NbSi2 (space group P6222), H trapped at a vacancy of Nb, H next to 2 Si and 1 Nb; PBEsol on rescaled r2SCAN geometries (remark: not checked against measurements); binding energy of interstitial H to the vacancy (positive if they attract, without zero-point energy): 0.47 eV; binding energy of interstitial H to the vacancy (positive if they attract, with zero-point energy from r2SCAN): 0.48 eV
MoSi2 (space group I4/mmm), H trapped at a vacancy of Si, H next to 1 Mo and 4 Si; PBEsol on rescaled r2SCAN geometries (remark: not checked against measurements); binding energy of interstitial H to the vacancy (positive if they attract, without zero-point energy): 1.50 eV; binding energy of interstitial H to the vacancy (positive if they attract, with zero-point energy from r2SCAN): 1.57 eV